DFT results

A neutral W antisite on the Ti site (WTi) in TiWSe2Te2 in P3m1 (24-atom cell, chemical potentials of the pure elements) was studied in PET-OMAD-S (machine-learned potential) (remark: doubtful: it includes the strain energy of another functional's geometry), where its formation energy equals 1.82 eV.
A neutral S vacancy (next to 2 Mo and 1 W) in a sheet of W2MoS6 (27-atom cell, from the pure elements) was studied in PBE, where its formation energy equals 2.78 eV.
A neutral Ga vacancy (VGa) (site 2 of 2) in defect chalcopyrite zinc gallium telluride (35-atom cell, chemical potentials of the pure elements) was studied in vdW-DF-cx (remark: doubtful: it includes the strain energy of another functional's geometry), where its formation energy equals 2.26 eV.
A neutral Zr interstitial in Zr2Fe in I4/mcm (24-atom cell, Zr-rich) was studied in LDA (remark: doubtful: it includes the strain energy of another functional's geometry), where its formation energy equals 2.35 eV.
Within PBE+D3(BJ), a neutral Si vacancy (VSi) (site 3 of 5) in PbSi5C6 in Pm (24-atom cell, chemical potentials of the pure elements) (remark: doubtful: it includes the strain energy of another functional's geometry) is found to have a formation energy of 6.15 eV.
Within PBEsol, a neutral O vacancy (site 2 of 4) in MgZn3O4 in P3m1 (32-atom cell, from the pure elements) is found to have a formation energy of 4.38 eV.
Within PBE, a neutral Ge vacancy (VGe) in germanium selenide in Pnma (32-atom supercell at +2% equibiaxial strain parallel to (100), Se-rich growth conditions) (remark: doubtful: it includes the strain energy of another functional's geometry) is found to have a formation energy of 1.15 eV.
Within rev-vdW-DF2, a neutral C vacancy (VC) (site 1 of 4) in MoSi3C4 in P3m1 (32-atom cell, chemical potentials of the pure elements) (remark: doubtful: it includes the strain energy of another functional's geometry) is found to have a formation energy of 0.69 eV.
A neutral Pt vacancy (VPt) in L11 CuPt (supercell of 32 atoms, under platinum-rich conditions) was studied in MACE-MPA-0 (machine-learned potential), where its formation energy equals 1.79 eV.
Neutral O at an interstitial site (O_{i}) in ordered ZnS0.25Se0.25Te0.5 in Cm (32-atom cell, chemical potentials of the pure elements) was studied in r2SCAN, where its formation energy equals -0.24 eV.
Within PET-OMat-S (machine-learned potential), a neutral Ga antisite on the Al site (GaAl) in gallium aluminum nitride (Ga2AlN3) in Imm2 (30-atom cell, chemical potentials of the pure elements) is found to have a formation energy of 1.87 eV.
Within r2SCAN, neutral H at an interstitial site (H_{i}) in CV2 in P-3m1 (27-atom supercell at +2.25% equibiaxial strain parallel to (0001), C-rich growth conditions) (remark: doubtful: it includes the strain energy of another functional's geometry) is found to have a formation energy of -0.52 eV.
A neutral Ti vacancy (VTi) in TiSSe in P3m1 (27-atom cell, chemical potentials of the pure elements) was studied in r²SCAN+rVV10 (remark: doubtful: it includes the strain energy of another functional's geometry), where its formation energy equals 6.59 eV.
Within PBEsol, a neutral Zn antisite on the Ca site (ZnCa) in calcium zinc nitride (Ca2ZnN2) in I4/mmm (25-atom cell, chemical potentials of the pure elements) is found to have a formation energy of 3.01 eV.
Within PET-OMat-S (machine-learned potential), a neutral Se vacancy (VSe) (next to 3 Sn) in a sheet of Sn2HfS4Se2 (27-atom cell, chemical potentials of the pure elements) is found to have a formation energy of 0.84 eV.
Within MACE-MPA-0+D3(BJ) (machine-learned potential), a neutral O vacancy (VO) (site 3 of 4) in ordered Ba0.5Ca0.5TiO3 in P4mm (30-atom cell, chemical potentials of the pure elements) (remark: doubtful: it relaxed to a cell whose proportions differ from the given one's by over 8%) is found to have a formation energy of 4.80 eV.
Within SevenNet-l3i5 (machine-learned potential), a neutral O interstitial in rock-salt ScP in Fm-3m (32-atom cell, P-rich) is found to have a formation energy of -2.07 eV.
A neutral Si vacancy (VSi) (next to 2 Nb, 4 Pt and 2 Si) in niobium platinum silicide (NbPt2Si3) in Pmc21 (24-atom cell, chemical potentials of the pure elements) was studied in LDA, where its formation energy equals 3.40 eV.
Within PBEsol, neutral F at an interstitial site (F_{i}) in indium gallium aluminum nitride (In3GaAl2N6) in P3m1 (36-atom cell, chemical potentials of the pure elements) is found to have a formation energy of -0.74 eV.
A neutral As vacancy (VAs) (next to 3 Al and 1 Ga) in ordered Ga1.5Al0.5NAs in P3m1 (32-atom cell, chemical potentials of the pure elements) was studied in PBE, where its formation energy equals 1.68 eV.
Within LDA, a neutral Mo vacancy (VMo) in molybdenum chromium nitride (Mo2CrN3) in P-6m2 (24-atom cell, chemical potentials of the pure elements) (remark: doubtful: it includes the strain energy of another functional's geometry) is found to have a formation energy of 1.05 eV.
Within PBEsol, neutral H at an interstitial site (H_{i}) in rock-salt sodium iodide (supercell of 32 atoms, under sodium-rich conditions) is found to have a formation energy of 2.13 eV.
Within PET-OMat-S (machine-learned potential), a neutral Bi antisite on the Ge site (BiGe) in a sheet of GeBi2Te4 (supercell of 28 atoms at an in-plane biaxial strain of +1%, chemical potentials of the pure elements) is found to have a formation energy of -0.23 eV.
Within PET-OMat-S (machine-learned potential), a neutral Se antisite on the W site (SeW) in WNbS2Se2 in P-6m2 (24-atom cell, chemical potentials of the pure elements) (remark: doubtful: it includes the strain energy of another functional's geometry) is found to have a formation energy of 5.28 eV.
Within PBE, a neutral N vacancy (VN) in rock-salt scandium nitride in Fm-3m (supercell of 32 atoms, under scandium-rich conditions) is found to have a formation energy of -0.53 eV.
A neutral Ag vacancy in chalcopyrite AgGaS2 in I-42d (32-atom cell, from the pure elements) was studied in PBE (remark: doubtful: it includes the strain energy of another functional's geometry), where its formation energy equals 0.73 eV.
Within r²SCAN+SOC, a neutral Ru vacancy (VRu) (next to 1 Nb, 8 Ru and 3 Ta) in ordered Ta0.5Nb0.5Ru3 in C2/m (32-atom cell, chemical potentials of the pure elements) (remark: doubtful: it includes the strain energy of another functional's geometry) is found to have a formation energy of 2.34 eV.
A neutral Ti vacancy (VTi) (site 2 of 2) in SnTi2Sr2BaO9 in P3m1 (30-atom cell, chemical potentials of the pure elements) was studied in SCAN (remark: doubtful: it includes the strain energy of another functional's geometry), where its formation energy equals 15.61 eV.
Within PBE+D3(BJ), a neutral Cd-on-Mg antisite (site 1 of 2) in Mg2CdZn3O6 in Cm (24-atom cell, from the pure elements) (remark: doubtful: it includes the strain energy of another functional's geometry) is found to have a formation energy of 3.48 eV.
Within optB88-vdW, a neutral N vacancy (VN) (next to 1 Al and 3 In) in ordered Al0.5In0.5N in R3m (28-atom cell, chemical potentials of the pure elements) (remark: doubtful: it includes the strain energy of another functional's geometry) is found to have a formation energy of 2.04 eV.
Within PBEsol, a neutral N vacancy (Vac_{N}) (site 2 of 2) in β-divanadium nitride in P-31m (supercell of 27 atoms, under nitrogen-rich conditions) (remark: doubtful) is found to have a formation energy of 3.83 eV.
A neutral Al vacancy (VAl) (site 1 of 3) in indium gallium aluminum nitride (InGa2Al3N6) in Cm (36-atom cell, chemical potentials of the pure elements) was studied in PBE, where its formation energy equals 9.03 eV.